Calculated properties

Formula & Symmetry & Case & Theory & Remark & Result \\
\hline
SrScAgSSe$_2$ & Cmcm & (1 1 0) face, 7.7 Å film & r2SCAN+D3(BJ)-ATM & - & electron affinity (EA) 3.13 eV \\
Y$_2$HfP$_3$ & I4/mmm & - & GGA-PBEsol & - & V/N 20.2 Å³/atom \\
W$_4$Mn & I4/m & (1 0 0) face, 6.9 Å film & r2SCAN meta-GGA & - & E$_{surf}$ 3.42 J m-2 \\
Cs2KRhCl6 & Fm-3m & neutral Cs-on-K antisite, 40-atom cell & HSE06 hybrid DFT & - & computed largest eigenvalue gap in the neighborhood of the Fermi level 3.340 eV; computed E$_{LUMO}$ − E$_{HOMO}$ 3.340 eV \\
ZrRuRhGa & F$\bar{4}$3m & substitutional Ti on the Zr site, 1 in 8 & r2SCAN meta-GGA & - & average DOS within approximately ±0.4 eV of the Fermi level 0.146 states/eV per atom \\
iron dinitride & Pnnm & substitutional O on the N site, 1 in 16 & GGA-PBEsol & - & average DOS within approximately ±0.4 eV of the Fermi level 0.764 states/eV per atom \\
Sr$_2$Ti$_2$Bi$_2$OF$_2$ & Fmmm & substitutional Se on the Bi site, 1 in 8 & GGA-PBEsol & doubtful: it relaxed to a cell whose proportions differ from the given one's by over 8% & average DOS within approximately ±0.4 eV of the Fermi level 0.354 states/eV per atom \\
As$_4$S$_3$Te$_3$ & Cm & - & rev-vdW-DF2 & - & lattice constant a 18.87 Å; unit-cell edge length b 3.862 Å; c-axis length 6.818 Å; volumetric mass density 5.256 g/cm^3; mean nearest-neighbour (NN) spacing 2.578 Å; cell angle beta (conventional cell) 97.93 deg \\